DFT results

According to r2SCAN+rVV10, beta-GeS2 (P21/c) has a one-dimensional r.m.s. amplitude of vibration of germanium atoms at 0 K of 0.046 Å and a one-dimensional r.m.s. amplitude of vibration of sulfur atoms at 0 K of 0.061 Å.

At the r2SCAN+U and HSE06 level, orthorhombic Li3FeF6 (#33) shows a maximum thickness-shear electromechanical coupling coefficient k² of 1.0 %, a maximum e_31,f of a clamped film of 0.18 C/m² and an energy-harvesting figure of merit FOM_max of 0.38 GPa.